Simulation summary

DFT-r2SCAN predicts that a pair of hydrogen and oxygen interstitials in Mo (space group #229) (supercell, N_sites = 108) has a H–O interatomic distance (most energetically favourable geometry identified) of 2.38 Å.
ωB97X-D3(BJ) predicts that the reactant complex of the gas-phase protolysis Ru(acac)2(CO)2 + CH3CH(CH3)OH → Ru(CH3CH(CH3)O)(acac)(CO)2 + Hacac (singlet; Hacac: acetylacetone (enol), acac: acetylacetonate) has a distance between the H and O atoms that become bonded in the reaction of 2.01 Å and a Mayer bond order of the new H–O bond made by the reaction of 0.03.
ωB97X-D3(BJ) predicts that the gas-phase silylation MoO2(acac)2 + SiHCl3 → MoO2(SiCl3)(acac) + Hacac (Hacac: acetylacetone (enol), acac: acetylacetonate) has a H-O distance (new bond, second product) of 1.01 Å and a Mayer bond order (MBO) of the newly formed H–O bond in the second product of 0.86.
ωB97X-D3(BJ) gives the transition state of the gas-phase protolysis Rh(hfac)(CO)2 + N2H4 → Rh(NH2NH)(CO)2 + Hhfac (singlet path, step 1 of 2; Hhfac: hexafluoroacetylacetone (enol), hfac: hexafluoroacetylacetonate) a distance between the H and O atoms that become bonded in the reaction of 1.64 Å and a Mayer bond order of the new H–O bond made by the reaction of 0.16.
ωB97X-D3(BJ) predicts that the gas-phase protolysis MnCp2 + HCOOH → Mn(HCOO)Cp + CpH has a length of the reacting H–O bond in the second reactant of 0.97 Å and a MBO of the reacting H–O bond in reactant 2 of 0.95.
ωB97X-D3(BJ) predicts that the product complex of the gas-phase protolysis Al(CH3CH(CH3)O)(CH3)2 + CH3SH → Al(CH3S)(CH3)2 + CH3CH(CH3)OH (singlet state) has a distance between the H and O atoms that become bonded in the reaction of 0.97 Å and a Mayer bond order of the new H–O bond made by the reaction of 0.89.
ωB97X-D3(BJ) gives the gas-phase reactant complex (RC) in which (CH3)2NNH2 meets Co(acac)2 ahead of protolytic exchange to Co(CH3N(CH3)NH)(acac) + Hacac (quartet; Hacac: acetylacetone (enol), acac: acetylacetonate) a distance between the H and O atoms that become bonded in the reaction of 2.27 Å and a Mayer bond order of the new H–O bond made by the reaction of 0.03.